{"compound": "MgGeF6", "space_group": "R-3, No. 148", "system": "metal: Mg", "method": "r²SCAN+rVV10", "reduction limit against Mg [V]": 2.35, "capacity for Mg of the first step of reduction [mAh/g]": 508, "oxidation limit against Mg [V]": 6.28, "capacity for Mg of the first step of oxidation [mAh/g]": 254}